DFT results

At the DFT-PBEsol level, S substituting for N (next to 3 V and 3 Zr) in Zr2Ti2VN5 (R3m) (1 in 20) shows a substitution energy of 1.51 eV.
At the DFT (r2SCAN) level, a neutral missing Co atom (v$_{Co}$) (next to 4 Co and 8 Pt) in Co$_3$Pt$_5$ (Cmmm, No. 65) (Co-rich environment, 32 atoms per supercell) shows a formation energy of 1.48 eV.
At the SevenNet-l3i5 (machine-learned potential) level, RbMnVCl$_6$ (P312, No. 149) shows a lowest optical phonon at the zone centre (negative if imaginary) of 61.26 cm⁻¹.
According to DFT (r2SCAN), RhCu$_3$(100) surface (I4/mmm, No. 139) (3.7 Å thick layer) has a surface energy of 1.91 J/m².
At the DFT-PBEsol level, an Al substitutional on Ge (Al$_{Ge}$) in GeTe$_2$ (I$\bar{4}$, No. 82) (site fraction 1/10) shows a lattice constant a of 5.753 Å, a lattice constant c of 11.25 Å, a mean distance from the doped site to its 4 nearest neighbours of 2.632 Å and a change in volume per atom of -1.171 %.
According to TM, NbFeGe(100) surface (Pnma, No. 62) (12.5 Å thick layer) has a work function of 4.88 eV.
At the DFT (r2SCAN) level, Pd$_3$Ag$_2$Sn(010) surface (Cmmm, No. 65) (6.1 Å thick layer) shows a mean distance to the nearest neighbour of 2.745 Å, a distance between the film's outermost nuclei of 4.417 Å and a shortest distance between two atoms of 2.643 Å.
According to LDA+U, Ca$_7$CuPt$_2$O$_{12}$ (C2, No. 5) has a largest spin moment on one atom of 0.577 μB.
According to DFT (LDA), a neutral Fe-on-Cu antisite defect (Fe$_{Cu}$) in Sc$_8$FeCu$_2$ (C2/m, No. 12) (33 atoms per supercell, pure elements as reference) (remark: doubtful: it includes the strain energy of another functional's geometry) has a formation energy of 0.62 eV.
At the PBEsol+SOC level, RhGa$_4$Al (I4/mcm, No. 140) shows a density of states within about 0.4 eV of the Fermi level of 0.357 states/eV per atom.
At the DFT (r2SCAN) level, Pt$_2$NiAg(11$\bar{2}$0) surface (R$\bar{3}$m, No. 166) (4.1 Å thick layer) shows a surface energy of 1.85 J/m².
According to DFT (LDA), a neutral missing Pb atom (v$_{Pb}$) in PbPdO$_2$ (Imma, No. 74) (supercell size: 32 atoms) has a density of states within about 0.4 eV of the Fermi level of 0.348 states/eV per atom.
At the DFT (r2SCAN) level, a neutral missing Zr atom (v$_{Zr}$) in ordered ReO3-type FeZrF$_6$ (supercell size: 32 atoms) (remark: doubtful: the run may have ended in a false, metastable or unconverged electronic or spin state) shows a density of states within about 0.4 eV of the Fermi level of 0.246 states/eV per atom and a spin polarisation near the Fermi level of -6.33 %.
At the r2SCAN+D4 level, the (10-10) surface of wurtzite BP (P63mc) (8.3 Å film) shows an ionization energy of 5.30 eV.
At the SCAN+rVV10 level, a neutral O-site vacancy (V_O) (site 1 of 2) in monoclinic ClH2NdO2 (P21/m) (pure-element reservoirs, 24-atom supercell) (remark: doubtful: it includes the strain energy of another functional's geometry) shows a formation energy of 4.38 eV.
According to DFT (r2SCAN), a neutral missing Ti atom (v$_{Ti}$) in BaLaTi$_2$O$_6$ (P4/mmm, No. 123) (supercell size: 30 atoms) has a mean outward shift of the defect site's first shell of neighbours of 0.164 Å and a largest shift of a host atom of 0.364 Å.